Calculated properties

| Crystal | Case | Functional | Remark | Rice-Wang change in the work of separation per solute atom (negative if embrittling) (solute at its most stable site on either fracture surface) [eV] |
|---|---|---|---|---|
| Cl at the Σ13 (510)[001] symmetric tilt grain boundary in bcc Mo | one solute atom per 0.76 nm² | PBEsol | only its sign in r2SCAN was checked against measurements | -3.67 |